mBEEF run on (010) Al₂O₃ surface (P2₁/c), d_slab = 12.0 Å finished: computed smallest direct gap = 4.213 eV; vs measured: bulk Al2O3 (sapphire, R-3c): band gap 9.0 eV (300 K)
HSE06 run on BaSnF₆ (Fm-3m) finished: computed smallest direct gap = 8.136 eV
PBEsol run on Ba2TlPCl2 (P-6m2) finished: computed smallest direct gap = 0.677 eV
HSEsol run on Hf5SSe9 (Cm) finished: computed smallest direct gap = 1.280 eV
LDA run on Lu2CCl2 (R-3m), sheet, 2 layers finished: computed smallest direct gap = 0.964 eV
vdW-DF2 run on K₂CdGeO₄ (I-4) finished: computed smallest direct gap = 2.445 eV
PBEsol+D3(BJ) run on (100) Cs₂TeCl₄Br₂ surface (I4/mmm), d_slab = 15.1 Å finished: computed smallest direct gap = 2.557 eV
HSE06 run on ordered GaP₀.₆As₀.₄ (Imm2) finished: computed smallest direct gap = 2.012 eV; vs measured: GaP0.6As0.4 (alloy, F-43m): smallest direct gap 2.16 eV (polycrystal, 1e+17 carriers per cm³, 300 K, electroreflectance)
HSE06@PBE run on (100) ordered Ga₀.₅Al₀.₅N surface (Pca2₁), d_slab = 8.2 Å finished: computed smallest direct gap = 3.443 eV
r²SCAN+D3(BJ)-ATM run on Ca3Ag2F8 (P2/m), (001) surface, 9.6 Å film finished: computed smallest direct gap = 3.097 eV
r2SCAN run on (11-20) RbLi₂InCl₆ surface (R-3), d_slab = 9.6 Å finished: computed smallest direct gap = 3.827 eV
HSE06 run on In₃NP₂ (Imm2) finished: computed smallest direct gap = 0.241 eV
r²SCAN+D3(BJ)-ATM run on CaLa₂ZrO₆ (R-3) finished: computed smallest direct gap = 4.809 eV
HSE06 run on ZrGe2O6, (10-11) film, about 12 Å thick (on the ordered crystal's own axes), with S for the outermost O finished: computed smallest direct gap = 3.901 eV
LDA run on InGa₂P₃ (C2/m) finished: computed smallest direct gap = 0.635 eV
PBEsol run on corundum-type In2O3 (R-3c), (11-20) surface, 5.5 Å film finished: computed smallest direct gap = 0.905 eV; vs measured: bulk In2O3 (cubic, Ia-3): band gap 2.8 eV (direct)